compound  system  theory  remark  ¹¹⁵In C_Q [MHz]  EFG asymmetry parameter η
melt-quenched amorphous InGaZnO4 (quench rate 270 K/ps)  In atom (with a share of the trapped electrons; neighbours O at 2.10, 2.19, 2.19 and 2.20 Å; nearest metal In at 2.80 Å; 3.04 Å from the defect) at interstitial H (charge -1; as a hydroxyl; nearest metals Zn at 2.5 Å, In at 2.7 Å, Ga at 2.9 Å, In at 3.0 Å and In at 3.0 Å)  HSE06 on r2SCAN geometries  such values missed their lab check, which had only other elements; a learned potential made the glass; it may ionize in a larger cell; metals trap two of the electrons, and in HSE06 such forms are almost never as stable as charge +1  274  0.73